Simulation summary

the (110) zinc-blende Si0.5Ge0.5 surface (F-43m) (11.9 Å film, hydrogen-capped) was studied in WC (remark: doubtful: it includes the strain energy of another functional's geometry), where its excess energy per unit surface area vs. the bulk and free H2 molecules equals 0.251 J/m². Experimentally, bulk AlAs (F-43m) has a smallest direct gap of 3.01 eV (300 K). the (10-10) wurtzite AlAs surface (P6_3mc) (6.9 Å film) was studied in GLLB-SC, where its calculated direct gap E_g,dir equals 3.018 eV. Within SCAN, In2Ga4P3As3 (Cm) is found to have a mixing enthalpy with respect to Cm In2PAs and Cm Ga2PAs of 17.76 meV per atom. Si2CO2 (I-4m2) was studied in PBE+D3(BJ), where its mean high-frequency relative permittivity equals 3.863, its mean long-wavelength refractive index equals 1.966 and its optical anisotropy Δn (n_e − n_o) equals -0.244. Within DFT-PBEsol, SnGeSiN4 (P2_1/m) is found to have a unit-cell parameter a of 8.091 angstrom, a b-axis length of 3.123 angstrom, a lattice parameter c of 8.198 angstrom, a crystallographic density D_x of 5.026 g/cm^3, an average distance from each atom to its closest neighbor of 1.806 angstrom and a conventional unit-cell parameter β of 118.5 °. NaBiSeS (I41md) was studied in HSE06@PBE (remark: doubtful: the k-points may have missed a band edge, or a crossing of bands), where its calculated band gap equals 0.93 eV. Within MACE-MPA-0 (machine-learned potential), YNbO4 (P2_1) is found to have a B_0 of 129 GPa. A neutral vacant O site (site 1 of 3) in theta-Al2O3 (30-atom cell, Al-rich) was studied in revPBE+D3 (remark: doubtful: it includes the strain energy of another functional's geometry), where its defect formation energy equals 1.63 eV. the (11-20) SrCdF4 surface (R-3m) (5.9 Å film) was studied in DFT (LDA), where its E_vac − E_VBM equals 6.83 eV. A free-standing 2D crystal of Sb6SSe4Te4 (Cm) (1 layer) was studied in DFT (LDA) (remark: doubtful), where its E_vac − E_VBM equals 5.49 eV. the (11-20) Li2NbBiO6 surface (R-3) (5.2 Å film) was studied in HSE06@PBE, where its calculated band gap equals 2.70 eV. Within DFT-r2SCAN, Ca3Ag3SbPAs (P-6) (remark: doubtful: it includes the strain energy of another functional's geometry) is found to have a ΔH_f of -0.82 eV per atom. Within DFT-PBEsol, Sn on the Ga site (site 2 of 2) in ordered Ga0.75Al0.25P (Pmm2) (1 in 12) is found to have a unit-cell parameter a of 3.865 angstrom, a b-axis length of 7.734 angstrom, a lattice parameter c of 5.471 angstrom, a mean dopant–neighbour distance over the 4 closest atoms of 2.512 angstrom and a lattice volume change on a per-atom basis of 1.301 %. The (001) surface of beta-FeB (Pnma) (7.9 Å film) was studied in DFT-PBE (remark: doubtful: it includes the strain energy of another functional's geometry), where its specific surface energy equals 2.78 J/m². Nb4CN (P21/m) was studied in DFT-PBEsol, where its electronic DOS in a window of about ±0.4 eV centered on the Fermi energy equals 0.435 states/eV per atom. Within AM05, the (110) zinc-blende InSb surface (F-43m) (14.1 Å film) (remark: doubtful: it includes the strain energy of another functional's geometry) is found to have a specific surface energy of 0.37 J/m².